Calculated properties

| formula | symmetry | theory | hyperbolic spectral bandwidth Δ(ħω) [eV] | mean interband ε″ (800–2500 nm) |
|---|---|---|---|---|
| Sc3Pd5In | P63/mcm | r²SCAN | 0.00 | 42 |
| Y2Au3Al4Si2 | Cmmm | r²SCAN | 0.00 | 37 |
| Y5IrPd2 | Pbam, #55 | r²SCAN | 0.00 | 37 |
| SrCaPt10 | Pmmm, #47 | r²SCAN | 0.00 | 53 |
| La2RuIn | Amm2, #38 | r²SCAN | 0.00 | 36 |
| Sr2Pd3Sn | R-3m, #166 | r²SCAN | 0.00 | 36 |
| Sc4GaC2As | P-6m2, #187 | r²SCAN | 0.59 | 14 |
| CaAg2Ga | R-3m, #166 | r²SCAN | 0.00 | 32 |
| La2MgGa3Al4 | P-4m2, #115 | r²SCAN | 0.00 | 41 |
| Y6Bi3As2Te | C2/m, #12 | r2SCAN+rVV10 | 0.00 | 4.2 |
| Ca2PdCu | P21/m, #11 | r²SCAN | 0.00 | 22 |
| YPdAg2 | I4/mmm, #139 | r²SCAN | 0.00 | 17 |
| YZn4Ga2 | Cmmm, #65 | r²SCAN | 0.00 | 32 |
| YNi2RhGa4 | R-3m, #166 | r²SCAN | 0.00 | 37 |
| Ca2RhAgC | P4/mmm | r²SCAN | 0.00 | 18 |
| Sr2LaFe2O7 | I4/mmm, #139 | r2SCAN+U | 0.74 | 3.2 |